clean C54-TiSi2(001) surface, reaction C3H9Si* + H2 → C3H10Si + H* at a full inhibitor layer of (dimethylamino)trimethylsilane (bound by SiMe3(NMe2) → SiC3H9* + C2H6N*; 1.3 per nm²), 1.57 nm² supercell by RPBE//r²SCAN+rVV10 (remark: r2SCAN+rVV10 missed its lab check on layers' densities and losses; the slab has a lower form) => reaction energy to the fully separated products, referenced to the separated reactants -0.42 eV
bare Cu(111), reaction TiBr4 → TiBr3* + Br*, 0.88 nm² cell by rev-vdW-DF2//r²SCAN+rVV10 (remark: not checked against measurements) => reaction energy with the products still adsorbed, referenced to the separated reactants -1.34 eV
c-[CH(O)CHCHCHCHCH]* + O* → c-[CCHCH(O)CHCHCH]* + OH* on Ru(10-15) by optB88-vdW//rev-vdW-DF2 (remark: not checked against measurements) => ΔE_r (each adsorbed species calculated separately) 0.46 eV
surface decomposition of WF6* to WF5* + F* on the Si termination of tetragonal-phase WSi2(112) by optB88-vdW//rev-vdW-DF2 (remark: this method puts whole depositions too far uphill) => ΔE_r (each adsorbed species calculated separately) -1.22 eV
amorphous SiOCN with 11% H (modelled as Si40O40N18C10H14), reaction Si-O + H2 → Si-H + H-O of one molecule with one Si-O bond, at one 1.66 Å bond picked for a low product, with the attacked Si bonded to 2 O, 1 N and 1 C, and the leaving O to 2 Si at an angle of 172° to the bond by rev-vdW-DF2 on r²SCAN+rVV10 geometries (remark: the same calculation in r2SCAN+rVV10 missed its lab check on reaction energies; the glass is a bond-switching model) => net reaction energy E_rxn (reference: molecule in vacuum and empty glass matrix, negative values favorable) 0.19 eV
reaction tmeda* + O* → CH3N(CH3)CH2CHN(CH3)CH3* + OH* on Co(0001), tmeda: tetramethylethylenediamine by RPBE//rev-vdW-DF2 (remark: not checked against measurements) => ΔE_r (each adsorbed species calculated separately) 0.25 eV
fluorinated m-HfO2(-111) with 18.3 F/nm², ligand transfer F* + Ga(NMe2)3 → NMe2* + GaF(NMe2)2, which hands NMe2 to a top Hf atom (originally bonded to 5 F and 3 O), 1.31 nm² surface cell by ωB97M-V//r²SCAN+rVV10 (remark: not checked against measurements; the starting site has a lower form; the surface is metastable, as it has a lower form) => net reaction energy including product desorption, relative to the separated reactants, for the lowest-energy surface form found 0.37 eV
dissociation step Mo(NH2)(HI)(ad) → Mo(NH2)(ad) + HI(ad) on β-Mo2N(001) with mixed Mo/N termination by optB88-vdW//rev-vdW-DF2 (remark: this method puts whole depositions too far uphill) => ΔE_r (each adsorbed species calculated separately) 0.25 eV